- B2 TiRu (Pm-3m), r2SCAN structure: DFT-PBEsol Fermi velocity averaged over the Fermi surface 7.19 ×10⁵ m/s
- Ba2Mg17 (R-3m), r2SCAN structure: DFT-r2SCAN Fermi velocity averaged over the Fermi surface 4.84 ×10⁵ m/s